With r2SCAN molecular dynamics, we obtain for the recoil ejection of H from the surface of initially clean asymmetric-dimer Si(100)-p(2×2) with HBr added to a coverage of 3.4 × 10¹⁴ cm⁻² (kick along the outward normal to the H atom, which has 1 H-Si bond to the surface and lies 0.62 Å below the highest atom, 1.18 nm² cell at 0 K, one trajectory after a recoil of 3.719 eV) a sphere-integrated magnetic moment on the H after 2.13 fs of 0.00 Bohr magnetons, a sphere-integrated magnetic moment on the H after 4.96 fs of 0.00 Bohr magnetons, a sphere-integrated magnetic moment on the H after 9.25 fs of 0.33 Bohr magnetons and a sphere-integrated magnetic moment on the H after 15.35 fs of 0.36 Bohr magnetons.